DFT results

DFT (r2SCAN) run on Ni5Pd7 (space group C2/m), (001) surface finished: surface energy = 1.52 J m-2
DFT (r2SCAN) run on tetragonal GeSi4C5 (space group #82), (210) slab finished: surface energy = 3.11 J m-2
DFT (r2SCAN) run on trigonal Zr4Tl2C3 (space group #164), (0001) slab finished: surface energy = 0.50 J m-2
r2SCAN+rVV10 run on monoclinic Ga3Te2S (space group #8), (133) slab (remark: may be polar) finished: surface energy = 0.48 J m-2
DFT (r2SCAN) run on tetragonal Sc5Ir4Ga (space group #83), (100) slab finished: surface energy = 1.79 J m-2
r2SCAN+rVV10 run on trigonal BaMg3(PO4)2(SO4) (space group #147), (0001) slab finished: surface energy = 0.16 J m-2
DFT (r2SCAN) run on hexagonal Al2W3N6 (space group #182), (11-20) slab finished: surface energy = 2.86 J m-2
DFT (r2SCAN) run on rhombohedral Zr3Pt4 (space group #148), (10-10) slab finished: surface energy = 1.67 J m-2
DFT (r2SCAN) run on orthorhombic Ir2SnTe (space group #59), (001) slab finished: surface energy = 0.58 J m-2
DFT (r2SCAN) run on antiperovskite Co3ZnN, (211) slab finished: surface energy = 2.03 J m-2
DFT (r2SCAN) run on cubic La2Ti3O9 (space group #197), (211) slab finished: surface energy = 0.97 J m-2
r2SCAN+U run on cubic Cu3Ge2Ta2O12 (space group #201), (110) slab (remark: may be polar) finished: surface energy = 1.51 J m-2
DFT (r2SCAN) run on tetragonal Cr2Al (space group #139), (110) slab finished: surface energy = 2.03 J m-2
DFT (r2SCAN) run on hexagonal NaBC (space group #187), (0001) slab (remark: may be polar) finished: surface energy = 1.75 J m-2
r2SCAN+rVV10 run on monoclinic ZnTiN2 (zinc titanium nitride) (space group #6), (120) slab (remark: may be polar) finished: surface energy = 1.97 J m-2
DFT (r2SCAN) run on Na3Sr2Ca2In3O10 (space group C2/m), (131) surface finished: surface energy = 0.88 J m-2
DFT (r2SCAN) run on Hf15OsO32 (space group P1), (10-1) surface finished: surface energy = 1.47 J m-2
r2SCAN+rVV10 run on AcThO2N (space group P-3m1), (01-13) surface finished: surface energy = 1.15 J m-2
DFT (r2SCAN) run on tetragonal Al8F25 (space group #111), (210) slab (remark: may be polar) finished: surface energy = 0.90 J m-2
DFT (r2SCAN) run on cubic Gd3Ga5O12 (gadolinium gallium garnet) (space group #230), (100) slab finished: surface energy = 1.52 J m-2
r2SCAN+rVV10 run on orthorhombic MgAl2Te4 (space group #39), (111) slab finished: surface energy = 0.49 J m-2
DFT (r2SCAN) run on NaBa3Cu2Se3F3 (space group Pmmn), (101) surface finished: surface energy = 0.46 J m-2
DFT (r2SCAN) run on Mg2V2O7 (space group C2/m), (021) surface (remark: perhaps lowered by a distortion) finished: surface energy = 0.68 J m-2
DFT (r2SCAN) run on tetragonal TiGeAs (space group #129), (110) slab finished: surface energy = 1.12 J m-2